Calculated properties

r2SCAN+rVV10 predicts that the reaction O-SiH2(NHtBu)* + iPrOH → O-SiH2(OiPr)* + tBuNH2 (co-reactant's ligand exchange; following O-H* + SiH2(NHtBu)2 → O-SiH2(NHtBu)* + tBuNH2; the grafted Si is bonded to one O of the surface) on low-cristobalite SiO2(101) carrying 4.9 single (Q³) SiOH groups per 100 Å² (1.63 nm² surface cell) (remark: so low a frequency is only rough) has a lower bound on the transition state's imaginary frequency of 121 cm-1.
r2SCAN+rVV10 gives the etch step (*Si)GeCl3 + *Si-Cl → *Si-*Si + GeCl4(g), where the two that stay were already bonded before the step (GeCl4 leaving, with a neighbour's Cl; once the site has reacted with 2 HCl) on Cl-covered Si0.5Ge0.5(100) surface (2×1, 1 Cl on each dimer atom) (Ge center with bond distances of 2.15, 2.15 and 2.15 Å to Cl and 2.43 Å to Si before reaction, 2.43 Å bond cleaved, 1.22 nm² simulation cell) (remark: includes the strain of a crowded layer; one random arrangement of the alloy; so low a frequency is only rough) a lower bound on the transition state's imaginary frequency of 164 cm-1.